DFT results

1. Cu2(OH)3Cl (C2/m): r²SCAN m$_h$* (18° from c) 2.0 m_e, hole effective mass along b 4.0 m_e, hole effective mass at 18° from the normal to the bc plane 5.7 m_e
2. Cs3AuF6 (P4/mnc): r²SCAN hole effective mass along the c axis 0.61 m_e
3. BiF$_5$ (No. 15): r²SCAN+rVV10 hole effective mass at 6° from the normal to the bc plane 13 m_e, m$_h$* (6° from c) 30 m_e, hole effective mass along b 33 m_e
4. Co$_3$TeO$_8$ (No. 1): r²SCAN+U m*$_h$ (10° off [110]) 2.9 m_e, m*$_h$ (2° off [1−11]) 9.7 m_e, m*$_h$ (13° off [1−1−1]) 11 m_e
5. Bi$_2$YbO$_4$Cl (No. 123): r²SCAN basal-plane hole effective mass 7.9 m_e, hole effective mass along the c axis 3.6 m_e
6. CuScSe2 (P21/c): r²SCAN m$_h$* (10° from c) 0.45 m_e, hole effective mass along b 0.58 m_e, hole effective mass at 10° from the normal to the bc plane 0.92 m_e
7. CrRbP$_2$Se$_3$S$_4$ (No. 5): r²SCAN+rVV10 m*$_h$ (6° off [101]) 1.2 m_e, m*$_h$ (23° off [10−1]) 14 m_e, hole effective mass along b 25 m_e
8. SnBa$_3$O$_4$ (No. 31): r²SCAN effective hole mass parallel to a 0.86 m_e, hole effective mass along b 0.90 m_e, hole effective mass along the c axis 1.1 m_e
9. C$_{16}$H$_{12}$Cl$_4$N$_2$O$_2$ (No. 15): r²SCAN+rVV10 hole effective mass along b 9.3 m_e, hole effective mass at 8° from the normal to the bc plane 14 m_e, m$_h$* (8° from c) 20 m_e
10. ScLiP$_2$O$_7$ (No. 4): r²SCAN hole effective mass m$_h$* at 5° from [100] 3.4 m_e, m* of holes at 5° from the normal to (001) 26 m_e, hole effective mass along b 32 m_e
11. Sr$_7$SnB$_6$O$_{18}$ (No. 148): r²SCAN basal-plane hole effective mass 15 m_e, hole effective mass along the c axis 26 m_e
12. WO$_8$P$_2$ (No. 12): r²SCAN+rVV10 hole effective mass along b 2.7 m_e
13. WO2F (C2/c): r²SCAN+U hole effective mass along b 0.42 m_e, hole effective mass along the c axis 0.42 m_e, m$_h$* normal to the bc plane 28 m_e
14. GaO (Imm2): r²SCAN hole effective mass along b 0.24 m_e, hole effective mass along the c axis 1.0 m_e, effective hole mass parallel to a 7.9 m_e
15. Gd$_5$La$_3$O$_{12}$ (No. 24): r²SCAN hole effective mass along b 3.4 m_e, effective hole mass parallel to a 5.7 m_e, hole effective mass along the c axis 8.2 m_e
16. orthorhombic BaCaV2O7 (Pnma): r²SCAN hole effective mass along b 2.2 m_e, hole effective mass along the c axis 9.3 m_e, effective hole mass parallel to a 9.7 m_e
17. T-TaGdO$_4$: r²SCAN basal-plane hole effective mass 2.4 m_e, hole effective mass along the c axis 6.5 m_e
18. CrPO$_4$ (No. 2): r²SCAN+U effective hole mass parallel to a 3.5 m_e
19. C6H10Cl2N4 (P21/c): r²SCAN+rVV10 hole effective mass along b 2.0 m_e, m*$_h$ (3° off [10−1]) 3.0 m_e, hole effective mass at 24° from the normal to the bc plane 5.1 m_e
20. IrLiCs$_3$O$_4$ (No. 15): r²SCAN m*$_h$ (18° off [101]) 26 m_e, m*$_h$ (13° off [10−1]) 46 m_e
21. WMg$_2$Na$_3$O$_6$ (No. 12): r²SCAN+U hole effective mass along b 9.2 m_e, hole effective mass m$_h$* at 8° from [100] 25 m_e
22. VBeRbO$_4$ (No. 33): r²SCAN effective hole mass parallel to a 2.8 m_e, hole effective mass along the c axis 28 m_e
23. WCs$_2$Cl$_4$F$_2$ (No. 12): r²SCAN+U+rVV10 effective hole mass parallel to a 9.8 m_e, hole effective mass along b 25 m_e
24. FeLaSrO$_4$ (No. 107): r²SCAN+U basal-plane hole effective mass 0.60 m_e